Calculated properties

HSEsol+SOC gives the MgCdZnTe₃(010) surface (Imm2, orthorhombic) (8.9 Å thick) (remark: doubtful: it includes the strain energy of another functional's geometry) a surface energy per unit area of 0.3 J/m².
MACE-MPA-0 (machine-learned potential) predicts that the Gd2S3-type Sc₂O₃(100) surface (8.4 Å thick) has a surface energy per unit area of 0.7 J/m².
r²SCAN predicts that the (001) surface of scheelite-type CsTcO4 (I41/a) (13.9 Å film) has a surface energy per unit area of 0.1 J/m².
GGA-PBEsol predicts that the Rb₂NbF₂Br₄(110) surface (C2/m, monoclinic) (11.9 Å thick) has a surface energy per unit area of 0.1 J/m².
SevenNet-0 (machine-learned potential) predicts that the TaVO₅(100) surface (P4/n, tetragonal) (6.8 Å thick) has a surface energy per unit area of 0.5 J/m².
DFT-LDA gives the Sc₂Mo₂C₃(001) surface (C2/m, monoclinic) (15.5 Å thick) (remark: doubtful: it includes the strain energy of another functional's geometry) a surface energy per unit area of 2.4 J/m².
PET-MAD-S 1.6 (machine-learned potential) gives the SrW₂O₆(010) surface (C2/m, monoclinic) (4.4 Å thick) a surface energy per unit area of 1.1 J/m².
DFT-LDA gives the (11-20) surface of ScAuGa (P63/mmc) (6.6 Å film) (remark: doubtful: it includes the strain energy of another functional's geometry) a surface energy per unit area of 1.9 J/m².
HSE gives the MnCoGe(001) surface (Pnma, orthorhombic) (14.0 Å thick) (remark: doubtful: it includes the strain energy of another functional's geometry) a surface energy per unit area of 1.5 J/m².
PET-OMAD-S (machine-learned potential) gives the PtCu₅(001) surface (P2/m, monoclinic) (6.2 Å thick) a surface energy per unit area of 1.8 J/m².
EAM (force field) predicts that the (110) surface of CoCu8 (I4/mmm) (10.6 Å film) has a surface energy per unit area of 1.5 J/m².
r²SCAN+SOC predicts that the Mg₂Rh₃Si(010) surface (Cmmm, orthorhombic) (6.3 Å thick) has a surface energy per unit area of 1.9 J/m².
HSE predicts that the (11-20) surface of Sc4Pd2AuIn (R-3m) (9.5 Å film) (remark: doubtful: it includes the strain energy of another functional's geometry) has a surface energy per unit area of 1.1 J/m².
r²SCAN predicts that the Zr₅Cu₂Al(100) surface (I4/mmm, tetragonal) (10.7 Å thick) has a surface energy per unit area of 1.7 J/m².
HSE gives the Mg₃Sc₃Pd₂Au(101̄0) surface (P6̄2m, hexagonal) (12.4 Å thick) (remark: doubtful: it includes the strain energy of another functional's geometry) a surface energy per unit area of 1.2 J/m².
GGA-PBEsol gives the Ag₃Zn₃Al(0001) surface (P6₃/m, hexagonal) (6.7 Å thick) a surface energy per unit area of 1.0 J/m².
r²SCAN+SOC gives the (100) surface of CdZn2STe2 (Imm2) (12.6 Å film) (remark: doubtful: it includes the strain energy of another functional's geometry) a surface energy per unit area of 0.3 J/m².
r²SCAN predicts that the Sc₃RhAl₃Si₂(101̄0) surface (P6̄2m, hexagonal) (22.8 Å thick) has a surface energy per unit area of 1.5 J/m².
vdW-DF-cx predicts that the (010) surface of KBr2 (C2/m) (4.9 Å film) (remark: doubtful: it includes the strain energy of another functional's geometry) has a surface energy per unit area of 0.2 J/m².
r²SCAN+SOC predicts that the HgZn₂S₂Se(112̄0) surface (P3m1, trigonal) (6.0 Å thick) (remark: doubtful: it includes the strain energy of another functional's geometry) has a surface energy per unit area of 0.4 J/m².
GGA-PBEsol gives the YFe₂BSi(100) surface (I4mm, tetragonal) (5.6 Å thick) a surface energy per unit area of 2.4 J/m².
HSE12 gives the AuZn₂Ga(110) surface (P4/mmm, tetragonal) (4.9 Å thick) (remark: doubtful: it includes the strain energy of another functional's geometry) a surface energy per unit area of 0.5 J/m².
r²SCAN+rVV10 predicts that the CoCu₃Sn₆(001) surface (P2₁/c, monoclinic) (13.7 Å thick) (remark: doubtful: it includes the strain energy of another functional's geometry) has a surface energy per unit area of 1.0 J/m².
r²SCAN gives the Cs₂Pb₂STe₂(010) surface (C2/m, monoclinic) (10.5 Å thick) a surface energy per unit area of 0.2 J/m².
PET-OMat-S (machine-learned potential) gives the B19′ TiPd(010) surface (9.0 Å thick) (remark: doubtful) a surface energy per unit area of 1.6 J/m².
MACE-MPA-0 (machine-learned potential) predicts that the BaTiO₃(001) surface (C2/c, monoclinic) (8.9 Å thick) has a surface energy per unit area of 0.6 J/m².
HSE gives the La₂Pd₂Ge(101) surface (P4/mbm, tetragonal) (10.6 Å thick) (remark: doubtful: it includes the strain energy of another functional's geometry) a surface energy per unit area of 0.9 J/m².
vdW-DF-cx predicts that the Heusler NbNi₂Ga(110) surface (6.3 Å thick) (remark: doubtful: it includes the strain energy of another functional's geometry) has a surface energy per unit area of 2.4 J/m².
DFT-LDA predicts that the MgYPt₂(110) surface (Fm3̄m, cubic) (9.4 Å thick) (remark: doubtful: it includes the strain energy of another functional's geometry) has a surface energy per unit area of 1.3 J/m².
r²SCAN predicts that the TiNiSi(101̄0) surface (P6̄2m, hexagonal) (20.9 Å thick) has a surface energy per unit area of 2.7 J/m².
HSE predicts that the BaPdCl₄(010) surface (Pbcn, orthorhombic) (12.4 Å thick) has a surface energy per unit area of 0.2 J/m².
GGA-PBEsol predicts that the Ag₂Cu(001) surface (P4/nmm, tetragonal) (11.1 Å thick) has a surface energy per unit area of 1.1 J/m².